AMSET (r²SCAN's bands fitted to HSE06's, with spin-orbit coupling) predicts that CuScOSe in P4/nmm (temperature: 600, bands: hse06, carriers: holes, doping: 21) has a Seebeck coefficient with 10²¹ holes per cm³ at 600 K by AMSET of 141 μV/K, a peak power factor with holes at 600 K by AMSET of 75.0 μW/(cm K²), a peak power factor with holes at 600 K by AMSET along the best axis of 114.2 μW/(cm K²), a ratio of the best axis's peak power factor with holes at 600 K by AMSET to the worst axis's at that doping of 79.2 and a peak figure of merit with holes at 600 K for an assumed lattice of 1.30.